Simulation summary

LiNiC2O6 [R-3]
functional: PET-OMat-S (machine-learned potential)
remark: without LO-TO splitting
maximum zone-center phonon frequency (no LO-TO splitting): 1365 cm⁻¹

Zr2FeIr2CoGa2 [P-4m2, tetragonal]
functional: GGA-PBEsol
remark: without LO-TO splitting
maximum zone-center phonon frequency (no LO-TO splitting): 262 cm⁻¹

LiLuRhSb [F-43m]
functional: BLYP
remark: without LO-TO splitting
maximum zone-center phonon frequency (no LO-TO splitting): 312 cm⁻¹

CdHgZnS3 [P3m1, trigonal]
functional: MACE-MPA-0 (machine-learned potential)
remark: without LO-TO splitting
maximum zone-center phonon frequency (no LO-TO splitting): 301 cm⁻¹